Calculated properties

the reaction CH3CH(CH3)OH* → CH3CH(CH2)OH* + H* on Ru(0001) precovered with 2.9 CH2CHCH2 per nm², 1.02 nm² cell by harmonic transition-state theory on r2SCAN+rVV10//rev-vdW-DF2 (remark: the same calculation in rev-vdW-DF2 missed its lab check on clean surfaces' barriers; any barrier to entering the layer is left out; may be too fast, as any rise to the separated fragments isn't counted) -> log10(sr) at 300 °C, with sr the reactive sticking coefficient without blocking by the layer -3.0